Sr₅Ge₃ on top of Ge(100) was studied in r²SCAN with HSE06 band edges, where its n-type Schottky barrier height equals 0.517 eV and its p-type Schottky barrier height equals 0.135 eV.